Calculated properties

compound & symmetry & system & functional & remark & ionization potential (IP) [eV] \\
\hline
GeS & - & 2D form & rSCAN & doubtful: it relaxed to a cell whose proportions differ from the given one's by over 8% & 5.38 \\
(001)-oriented scheelite HfGeO4 surface & - & 7.8 Å thick film & HSE06@PBE & - & 8.85 \\
ordered Hf0.5Zr0.5O2 & - & 2D form & r2SCAN & - & 8.23 \\
(010)-oriented BaAl2Si2 surface & Pnma & 4.3 Å thick film & WC & - & 3.28 \\
ordered In0.5Ga0.5S & P63mc & 2D form, layer count 3 & HSE06@PBE & doubtful & 6.76 \\
(100)-oriented GeSc2Te4 surface & I-4m2 & 14.6 Å thick film & PBE & - & 4.72 \\
(100)-oriented TeO3 surface & Pnma & 5.3 Å thick film & PBE & - & 8.28 \\
Sc3AlN4 & C2/m & (010) surface, 4.6 Å film & PBEsol & - & 3.63 \\
(0001)-oriented α-quartz GeO2 surface & - & 7.6 Å thick film & PBEsol & - & 8.24 \\
NaGaO2 & - & 2D form & PBE & doubtful & 1.80 \\
WSSe & - & neutral Se vacancy (site 3 of 3) in a sheet, 27-atom cell & PBE & doubtful & 5.53 \\
MoSeTe & P63mc & 2D form, 1 monolayer & HSE06 & doubtful & 5.12 \\
(11-20)-oriented In2GaAl2P5 surface & R3m & 8.0 Å thick film & LDA & - & 5.66 \\
(0001)-oriented β-Si3N4 surface & - & 7.3 Å thick film & PBE+D3 & - & 5.77 \\
(11-20)-oriented Sn2CGe surface & R3m & 3.9 Å thick film & LDA & - & 4.77 \\
ordered Mo0.25W0.75S2 & R3m & 2D form, 1 monolayer & LDA & - & 6.03 \\